Computed values

B1 Pd5 (space group P21/c) / r²SCAN / worst-axis ρ_0λ: 15.8 ×10⁻¹⁶ Ω m²
Cu1 V1 Zn3 (space group C2/m) / r²SCAN / worst-axis ρ_0λ: 26.6 ×10⁻¹⁶ Ω m²
Al5 Co2 Zr1 (space group I4/mmm) / r²SCAN / worst-axis ρ_0λ: 34.9 ×10⁻¹⁶ Ω m² / degree of spin polarization of the current: 5 %
Mg5 N8 Ta3 (space group R-3m) / r²SCAN / worst-axis ρ_0λ: 32.4 ×10⁻¹⁶ Ω m²
Cr2 Ni3 Pt4 (space group C2/m) / r²SCAN / worst-axis ρ_0λ: 19.6 ×10⁻¹⁶ Ω m²
Al1 Hf3 Pd12 (space group P4/mmm) / r²SCAN / worst-axis ρ_0λ: 133 ×10⁻¹⁶ Ω m²
C2 Gd2 Re1 (space group Pnma) / r²SCAN / worst-axis ρ_0λ: 99.7 ×10⁻¹⁶ Ω m²
Ba1 Pd2 Zn2 (space group I4/mmm) / r²SCAN / worst-axis ρ_0λ: 32.5 ×10⁻¹⁶ Ω m²
Fe1 Rh6 Ru1 (space group P4/mmm) / r²SCAN / worst-axis ρ_0λ: 8.81 ×10⁻¹⁶ Ω m²
PdAl5 (space group I4/mcm) / r²SCAN / worst-axis ρ_0λ: 30.0 ×10⁻¹⁶ Ω m²
NbAs (space group P-6m2) / r²SCAN / worst-axis ρ_0λ: 67.9 ×10⁻¹⁶ Ω m²
MgIn6Sn2 (space group P-3m1) / r²SCAN / worst-axis ρ_0λ: 30.9 ×10⁻¹⁶ Ω m²